Calculated properties

Task: estimate the r²SCAN with spin–orbit coupling result for LaPdScTe₃ (P2₁/m) (remark: The undoped crystal's own electrons and holes change the coefficient by 10 μV/K or more up to 10²⁰ per cm³ at 300 K, up to 10²⁰ at 600 K and up to 10²⁰ at 900 K, and the second set's often at heavier doping and lower temperature too. Those values, of which some even have their sign reversed, hang on the overlap, and on giving electrons and holes the same relaxation time. r2SCAN can close a real gap. HSE06 gives these bands no gap).
Answer: Seebeck coefficient along the maximum-conductivity direction at zero doping and T = 300 K 19 μV/K, Seebeck coefficient along the maximum-conductivity direction at zero doping and T = 600 K 17 μV/K, Seebeck coefficient along the maximum-conductivity direction at zero doping and T = 900 K -1 μV/K, S (undoped, second-best conducting axis, 300 K) -34 μV/K, S (undoped, second-best conducting axis, 600 K) -52 μV/K and S (undoped, second-best conducting axis, 900 K) -65 μV/K

Q: What does r²SCAN with spin–orbit coupling give for electrons in BiRe2O6 (C2/c) (remark: The undoped crystal's own electrons and holes change the coefficient by 10 μV/K or more up to 10²¹ per cm³ at 300 K, up to 10²¹ at 600 K and up to 10²¹ at 900 K, and the second set's often at heavier doping and lower temperature too. Those values hang on the overlap, and on giving electrons and holes the same relaxation time. r2SCAN can close a real gap. HSE06 gives these bands no gap)?
A: The S at carrier concentration 1e+18 cm⁻³ and T = 600 K is -14 μV/K, the S at carrier concentration 1e+19 cm⁻³ and T = 600 K is -14 μV/K, the S at carrier concentration 1e+20 cm⁻³ and T = 600 K is -13 μV/K and the S at carrier concentration 1e+21 cm⁻³ and T = 600 K is -4 μV/K.

Task: estimate the r2SCAN result for the Cu 2p core level of L10 NiCu (P4/mmm) (reference: copper, in space group 225).
Answer: Fermi-level-referenced binding energy (BE) 932.48 eV, core-level shift -0.22 eV, initial-state core-level shift 0.04 eV and BE shift due to core-hole screening -0.26 eV

Task: estimate the r2SCAN result for defect chalcopyrite Al₂Se₄Zn.
Answer: largest linear electro-optic coefficient 2.35 pm/V, maximum electro-optic figure of merit n³r 31.4 pm/V and largest electro-optic n³r normalised to the permittivity along the field 3.78 pm/V